Computed values

compound, space group, system, functional, ionization potential [eV]
FeAl3(101) slab, P4_2/mnm, "terminated by half a layer of Al, with Fe beneath, from the bulk band edges", r²SCAN, 4.61